Simulation summary

[r²SCAN+D3(BJ)] NbSnS4 (C2/m), 2D slab, 2-layer stack: mean distance to the nearest neighbour = 2.473 Å, height between the outermost atoms = 8.697 Å, mean spacing of the layers = 5.782 Å
[PBEsol] MoCoNi2, (001) film, about 8 Å thick ({0001} on the underlying hexagonal axes), with Ag for the outermost Co: mean distance to the nearest neighbour = 2.454 Å, height between the outermost atoms = 7.881 Å, distance from a replaced site to the nearest atom of the rest of the film = 2.650 Å